Computed values

| crystal | space group | method | result |
|---|---|---|---|
| VP2 | C2/m | DFT (r2SCAN) | PDOS(EF) of vanadium 3d orbitals per eV per atom of V 0.24; PDOS(EF) of phosphorus 3p orbitals per eV per atom of P 0.033 |
| Pt4PdTe8 | R-3m | r2SCAN+rVV10 | PDOS(EF) of palladium 4d orbitals per eV per atom of Pd 0.53; PDOS(EF) of platinum 5d orbitals per eV per atom of Pt 0.19; PDOS(EF) of tellurium 5s orbitals per eV per atom of Te 0.016; PDOS(EF) of tellurium 5p orbitals per eV per atom of Te 0.41 |
| FeNi2Te3 | P21/m | r2SCAN+rVV10 | PDOS(EF) of nickel 3d orbitals per eV per atom of Ni 0.61; PDOS(EF) of iron 3d orbitals per eV per atom of Fe 0.60; PDOS(EF) of tellurium 5s orbitals per eV per atom of Te 0.011; PDOS(EF) of tellurium 5p orbitals per eV per atom of Te 0.43 |
| Mg3Ag2Ga4 | C2/m | DFT (r2SCAN) | PDOS(EF) of silver 4d orbitals per eV per atom of Ag 0.052; PDOS(EF) of gallium 4s orbitals per eV per atom of Ga 0.040; PDOS(EF) of gallium 4p orbitals per eV per atom of Ga 0.42 |
| Ga2CuPd4Fe | P4/mmm | DFT (r2SCAN) | PDOS(EF) of iron 3d orbitals per eV per atom of Fe 1.10; PDOS(EF) of palladium 4d orbitals per eV per atom of Pd 0.22; PDOS(EF) of copper 3d orbitals per eV per atom of Cu 0.11; PDOS(EF) of gallium 4s orbitals per eV per atom of Ga 0.049; PDOS(EF) of gallium 4p orbitals per eV per atom of Ga 0.38 |
| Ag7Te3Se | Cm | r2SCAN+rVV10 | PDOS(EF) of silver 4d orbitals per eV per atom of Ag 0.14; PDOS(EF) of tellurium 5s orbitals per eV per atom of Te 0.007; PDOS(EF) of tellurium 5p orbitals per eV per atom of Te 0.87; PDOS(EF) of selenium 4p orbitals per eV per atom of Se 0.49 |
| TiPrGe | P4/nmm | DFT (r2SCAN) | PDOS(EF) of praseodymium 5d orbitals per eV per atom of Pr 0.56; PDOS(EF) of titanium 3d orbitals per eV per atom of Ti 0.70; PDOS(EF) of germanium 4s orbitals per eV per atom of Ge 0.007; PDOS(EF) of germanium 4p orbitals per eV per atom of Ge 0.11 |
| ZnPt3Sr4 | Pmm2 | DFT (r2SCAN) | PDOS(EF) of strontium 4d orbitals per eV per atom of Sr 0.38; PDOS(EF) of platinum 5d orbitals per eV per atom of Pt 0.13; PDOS(EF) of zinc 3d orbitals per eV per atom of Zn 0.006 |
| Y2P | Pnma | DFT (r2SCAN) | PDOS(EF) of yttrium 4d orbitals per eV per atom of Y 0.68; PDOS(EF) of phosphorus 3p orbitals per eV per atom of P 0.076 |
| Co3PdSe8 | C2/m | r2SCAN+rVV10 | PDOS(EF) of cobalt 3d orbitals per eV per atom of Co 0.61; PDOS(EF) of palladium 4d orbitals per eV per atom of Pd 0.11; PDOS(EF) of selenium 4p orbitals per eV per atom of Se 0.50 |
| Ir2TiSc | P4/mmm | DFT (r2SCAN) | PDOS(EF) of scandium 3d orbitals per eV per atom of Sc 0.39; PDOS(EF) of titanium 3d orbitals per eV per atom of Ti 0.72; PDOS(EF) of iridium 5d orbitals per eV per atom of Ir 0.24 |
| Pd12La2P7 | P-3 | DFT (r2SCAN) | PDOS(EF) of lanthanum 5d orbitals per eV per atom of La 0.52; PDOS(EF) of lanthanum 4f orbitals per eV per atom of La 0.080; PDOS(EF) of palladium 4d orbitals per eV per atom of Pd 0.36; PDOS(EF) of phosphorus 3p orbitals per eV per atom of P 0.47 |
| Zn4Pd3Mg2 | C2/m | DFT (r2SCAN) | PDOS(EF) of palladium 4d orbitals per eV per atom of Pd 0.14; PDOS(EF) of zinc 3d orbitals per eV per atom of Zn 0.005 |
| In16Co3Ca4 | P4/mmm | DFT (r2SCAN) | PDOS(EF) of calcium 3d orbitals per eV per atom of Ca 0.36; PDOS(EF) of cobalt 3d orbitals per eV per atom of Co 0.85; PDOS(EF) of indium 5s orbitals per eV per atom of In 0.044; PDOS(EF) of indium 5p orbitals per eV per atom of In 0.28 |
| InNi6Zr | P4/mmm | DFT (r2SCAN) | PDOS(EF) of zirconium 4d orbitals per eV per atom of Zr 0.13; PDOS(EF) of nickel 3d orbitals per eV per atom of Ni 0.69; PDOS(EF) of indium 5s orbitals per eV per atom of In 0.023; PDOS(EF) of indium 5p orbitals per eV per atom of In 0.086 |
| LaAu4Al8Si | I4/mmm | DFT (r2SCAN) | PDOS(EF) of lanthanum 5d orbitals per eV per atom of La 0.49; PDOS(EF) of lanthanum 4f orbitals per eV per atom of La 0.10; PDOS(EF) of gold 5d orbitals per eV per atom of Au 0.043; PDOS(EF) of aluminum 3p orbitals per eV per atom of Al 0.23; PDOS(EF) of silicon 3p orbitals per eV per atom of Si 0.20 |
| AgTi2N | R-3m | DFT (r2SCAN) | PDOS(EF) of titanium 3d orbitals per eV per atom of Ti 0.47; PDOS(EF) of silver 4d orbitals per eV per atom of Ag 0.048; PDOS(EF) of nitrogen 2p orbitals per eV per atom of N 0.031 |
| YPt3 | P63/mmc | DFT (r2SCAN) | PDOS(EF) of yttrium 4d orbitals per eV per atom of Y 0.24; PDOS(EF) of platinum 5d orbitals per eV per atom of Pt 0.92 |
| NpPdBaS3 | P21/m | DFT (r2SCAN) | PDOS(EF) of barium 5d orbitals per eV per atom of Ba 0.046; PDOS(EF) of palladium 4d orbitals per eV per atom of Pd 0.26; PDOS(EF) of neptunium 6d orbitals per eV per atom of Np 0.066; PDOS(EF) of neptunium 5f orbitals per eV per atom of Np 1.34; PDOS(EF) of sulfur 3p orbitals per eV per atom of S 0.13 |
| UNiGa5 | P4/mmm | DFT (r2SCAN) | PDOS(EF) of uranium 6d orbitals per eV per atom of U 0.39; PDOS(EF) of uranium 5f orbitals per eV per atom of U 1.33; PDOS(EF) of nickel 3d orbitals per eV per atom of Ni 0.41; PDOS(EF) of gallium 4s orbitals per eV per atom of Ga 0.031; PDOS(EF) of gallium 4p orbitals per eV per atom of Ga 0.19 |
| Fe2Co2Al | R-3m | DFT (r2SCAN) | PDOS(EF) of iron 3d orbitals per eV per atom of Fe 0.35; PDOS(EF) of cobalt 3d orbitals per eV per atom of Co 0.41; PDOS(EF) of aluminum 3p orbitals per eV per atom of Al 0.23 |
| AlPt4Si | P4/mmm | DFT (r2SCAN) | PDOS(EF) of platinum 5d orbitals per eV per atom of Pt 0.081; PDOS(EF) of aluminum 3p orbitals per eV per atom of Al 0.11; PDOS(EF) of silicon 3p orbitals per eV per atom of Si 0.16 |
| Pd3La2Ge5 | Ibam | DFT (r2SCAN) | PDOS(EF) of lanthanum 5d orbitals per eV per atom of La 0.35; PDOS(EF) of lanthanum 4f orbitals per eV per atom of La 0.11; PDOS(EF) of palladium 4d orbitals per eV per atom of Pd 0.26; PDOS(EF) of germanium 4s orbitals per eV per atom of Ge 0.067; PDOS(EF) of germanium 4p orbitals per eV per atom of Ge 0.28 |
| AlAgBa2 | P21/m | DFT (r2SCAN) | PDOS(EF) of barium 5d orbitals per eV per atom of Ba 0.56; PDOS(EF) of silver 4d orbitals per eV per atom of Ag 0.028; PDOS(EF) of aluminum 3p orbitals per eV per atom of Al 0.52 |
| Co2CeGeN | Cmcm | DFT (r2SCAN) | PDOS(EF) of cerium 5d orbitals per eV per atom of Ce 0.22; PDOS(EF) of cerium 4f orbitals per eV per atom of Ce 1.06; PDOS(EF) of cobalt 3d orbitals per eV per atom of Co 0.72; PDOS(EF) of germanium 4s orbitals per eV per atom of Ge 0.017; PDOS(EF) of germanium 4p orbitals per eV per atom of Ge 0.20; PDOS(EF) of nitrogen 2p orbitals per eV per atom of N 0.096 |
| AlRhLi2 | F-43m | DFT (r2SCAN) | PDOS(EF) of rhodium 4d orbitals per eV per atom of Rh 0.40; PDOS(EF) of aluminum 3p orbitals per eV per atom of Al 0.52 |
| ZrIr2 | I41/amd | DFT (r2SCAN) | PDOS(EF) of zirconium 4d orbitals per eV per atom of Zr 0.35; PDOS(EF) of iridium 5d orbitals per eV per atom of Ir 0.47 |
| Au2Pd3Y | Cmmm | DFT (r2SCAN) | PDOS(EF) of yttrium 4d orbitals per eV per atom of Y 0.31; PDOS(EF) of palladium 4d orbitals per eV per atom of Pd 0.16; PDOS(EF) of gold 5d orbitals per eV per atom of Au 0.081 |
| CoNiCuSi | F-43m | DFT (r2SCAN) | PDOS(EF) of cobalt 3d orbitals per eV per atom of Co 0.38; PDOS(EF) of nickel 3d orbitals per eV per atom of Ni 0.27; PDOS(EF) of copper 3d orbitals per eV per atom of Cu 0.12; PDOS(EF) of silicon 3p orbitals per eV per atom of Si 0.19 |
| PdCuS6 | P-1 | r2SCAN+rVV10 | PDOS(EF) of copper 3d orbitals per eV per atom of Cu 0.31; PDOS(EF) of palladium 4d orbitals per eV per atom of Pd 0.17; PDOS(EF) of sulfur 3p orbitals per eV per atom of S 0.22 |
| GaCu2Sr | Pmmn | DFT (r2SCAN) | PDOS(EF) of strontium 4d orbitals per eV per atom of Sr 0.52; PDOS(EF) of copper 3d orbitals per eV per atom of Cu 0.13; PDOS(EF) of gallium 4s orbitals per eV per atom of Ga 0.037; PDOS(EF) of gallium 4p orbitals per eV per atom of Ga 0.69 |
| ErFe4Ge2 | Pnnm | DFT (r2SCAN) | PDOS(EF) of erbium 5d orbitals per eV per atom of Er 0.38; PDOS(EF) of iron 3d orbitals per eV per atom of Fe 0.50; PDOS(EF) of germanium 4s orbitals per eV per atom of Ge 0.017; PDOS(EF) of germanium 4p orbitals per eV per atom of Ge 0.24 |